DFT results

In4Al4P4Sb3As (R3m), -0.5% biaxial strain in the (0001) plane
functional: DFT-PBE
unit cell dimension a: 8.493 Å
length of lattice vector c: 20.85 Å
density ρ: 4.327 g/cm³
average nearest-neighbor distance: 2.488 Å
minimum first-shell distance around Sb: 2.630 Å
d_max from Sb to its first coordination shell: 2.824 Å